Calculated properties

With ωB97X-D3(BJ), we obtain for the pre-reaction adduct for gas-phase formation of SiH(OCH₃)₂(CH₂CH₂CH₃) and Si(OCH₃)(OSiH₃)₃ from Si(OCH₃)₃(CH₂CH₂CH₃) and SiH(OSiH₃)₃ (singlet; second reactant: a molecular model of a hydride; surface modeled: silica) a distance between the Si and O atoms that become bonded in the reaction of 3.03 Å and a MBO of the Si–O bond that forms in the reaction of 0.02.

With B3LYP-D4/C-PCM, we obtain for the first transition state in the aqueous oxidation of the Si-Ge bond of Si(OSiH3)2(GeH3)-GeH3 (a cluster model of SiGe under its native oxide) by peracetic acid (3 further explicit waters, etchant at 1 mol/L, multistep oxidation; at this point: Si-O forms and H transfer) an interatomic distance r(Si-Ge) for the bond to the departing group of 2.396 Å, a magnitude of the unstable-mode frequency of 183 1/cm, an internuclear distance of the nascent Si–O bond of 2.214 Å and an entering group–reaction centre–leaving group angle of 81 °.